First-principles data

With PBEsol (partly with r2SCAN force constants) + T-matrix and Boltzmann transport, we obtain for the C_i defect in zinc-blende GaAs (charge state 0, 2 unpaired spins, defect concentration 1e20 cm⁻³) (remark: the same calculation in r2SCAN missed its lab check; leaves out scattering by the defect's spin or reorientation; from a small supercell, whose images affect the defect strongly) a lattice thermal conductivity κ_L at 200 K of 29.4 W m⁻¹ K⁻¹, a lattice thermal conductivity κ_L at 400 K of 16.4 W m⁻¹ K⁻¹ and a lattice thermal conductivity κ_L at 600 K of 11.4 W m⁻¹ K⁻¹. Calculations on the I_C defect in C in Fd-3m, #227 (q = +2, 1 unpaired spin, defect density 1e20 cm⁻³, without phonon-carrier scattering) with HSE06 (partly with r2SCAN force constants) + T-matrix and Boltzmann transport (remark: the same calculation in r2SCAN missed its lab check on dopants that give free carriers; leaves out scattering by the defect's spin or reorientation; from a small supercell, whose images affect the defect strongly) yield a lattice thermal conductivity κ_L at 200 K of 450 W m⁻¹ K⁻¹, a lattice thermal conductivity κ_L at 400 K of 343 W m⁻¹ K⁻¹ and a lattice thermal conductivity κ_L at 600 K of 337 W m⁻¹ K⁻¹.